Simulation summary

formula; symmetry; case; method; remark; result
CuZnCr4S8; I-4m2; -; r²SCAN; -; "density of electronic states g(E) within roughly 0.4 eV on either side of the Fermi level 0.290 states/eV per atom; degree of spin polarisation around EF 81.14 %; maximum atom-resolved spin moment 2.948 μ_B"
Nb6Co2BiSb; Pm; -; mBEEF; -; density of electronic states g(E) within roughly 0.4 eV on either side of the Fermi level 0.727 states/eV per atom
Cs2OsCl6; Fm-3m; -; vdW-DF2; -; "density of electronic states g(E) within roughly 0.4 eV on either side of the Fermi level 0.467 states/eV per atom; degree of spin polarisation around EF -88.22 %; maximum atom-resolved spin moment 1.383 μ_B"
BaRh4Si4; I4/m; As substituting for Si, 1 in 12; HSE06; -; density of electronic states g(E) within roughly 0.4 eV on either side of the Fermi level 0.252 states/eV per atom
Sr2Au5Al5; Pmmm; -; r²SCAN; -; density of electronic states g(E) within roughly 0.4 eV on either side of the Fermi level 0.359 states/eV per atom
CoAg; P-3m1; Cd_Ag, 1 in every 18 substituted; r²SCAN; doubtful: the cells may differ in a second way, such as a distortion that only some of them made, so their differences needn't come from the stated change; "density of electronic states g(E) within roughly 0.4 eV on either side of the Fermi level 0.618 states/eV per atom; degree of spin polarisation around EF -56.15 %; cell spin magnetic moment 33.61 μ_B; maximum atom-resolved spin moment 2.074 μ_B"
TiAlCoCu2; Cmcm; -; WC; -; "density of electronic states g(E) within roughly 0.4 eV on either side of the Fermi level 0.433 states/eV per atom; degree of spin polarisation around EF 11.00 %; maximum atom-resolved spin moment 0.854 μ_B"
Rh3NiAl4; P4/mmm; -; v2-sregTM; -; density of electronic states g(E) within roughly 0.4 eV on either side of the Fermi level 0.368 states/eV per atom
Be17Hf2; R-3m; neutral V_Hf, 38-site supercell; r²SCAN; -; density of electronic states g(E) within roughly 0.4 eV on either side of the Fermi level 0.168 states/eV per atom
CaIrSn; P31m; neutral V_Ir (next to 3 Ca and 6 Sn), 27-site supercell; BEEF-vdW; -; density of electronic states g(E) within roughly 0.4 eV on either side of the Fermi level 0.575 states/eV per atom
Sr2Ag4ZnSn3; C222; La substituting for Sr, 1 in 6; PBEsol; -; density of electronic states g(E) within roughly 0.4 eV on either side of the Fermi level 0.455 states/eV per atom
TaCuGe2; P4/nmm; neutral B_i, 32-site supercell; r²SCAN+SOC; -; density of electronic states g(E) within roughly 0.4 eV on either side of the Fermi level 0.260 states/eV per atom